Calculated properties

Q: What does DFT (r2SCAN) give for FePt2Ni (P4/mmm)?
A: The DOS within ~0.4 eV of EF is 0.626 states/eV per atom, the degree of spin polarisation around EF is -52.56 % and the highest spin moment of any atom is 3.465 μ_B.

Task: estimate the hybrid DFT (HSE06) result for wurtzite AlAs (P63mc).
Answer: calculated electronic band gap 2.42 eV
Experiment gives AlAs (cubic, F-43m) a band gap of 2.16 eV (indirect).

Q: What does DFT (LDA) give for AlZnFe2Co4 (P4/mmm) (1/1 superlattice)?
A: The DOS within ~0.4 eV of EF is 0.759 states/eV per atom, the degree of spin polarisation around EF is -22.39 % and the highest spin moment of any atom is 2.608 μ_B.

Task: estimate the RPBE result for a two-dimensional (2D) nanosheet of ordered PtS0.5Te0.5 (parallel-stacked bilayer, S on top of Pt) (remark: doubtful).
Answer: E_vac − EF 4.40 eV

Q: What does HSE06@PBE give for a two-dimensional (2D) nanosheet of ordered HfNI0.5Br0.5 (parallel-stacked bilayer, I on top of Br) (remark: doubtful)?
A: The electron affinity is 4.29 eV.

Task: estimate the CHGNet 0.3.0 (machine-learned potential) result for Sr2TiSnO6 (R-3m) (2/2 superlattice).
Answer: average volume per atom 13.1 Å³ per atom

Task: estimate the DFT (PBEsol) result for OsAsP (P21212) (2 + 2 superlattice) (remark: doubtful).
Answer: one-third of the trace of the high-frequency dielectric tensor 19.31 and mean long-wavelength refractive index 4.395

Q: What does PBE+D3(BJ) give for a two-dimensional (2D) nanosheet of ordered In0.5Ga0.5Se (double layer, interlayer rotation 180°, Se at the Ga top site)?
A: The calculated min. direct gap is 1.122 eV.